Simulation summary

Crystal	System	Theory	Remark	Result
symmetrical tilt grain boundary (22-43)[1-100] in hcp rhenium	-	RPBE	the same calculation in r2SCAN missed its lab check; may depend on the cell's size	grain boundary energy 1.536 J/m²
GeCl4 adsorbed on bare Ge(100), with buckled dimers (p(2×2))	coverage 0.78 per nm², reacted: split into GeCl2 (on Ge) and 2 × Cl (on Ge), 2 Ge-Cl bonds opened	ωB97M-V//r²SCAN+rVV10	the same calculation in r2SCAN+rVV10 missed its lab check; other products may be lower	reactive adsorption energy from the gas (negative if exothermic) -3.35 eV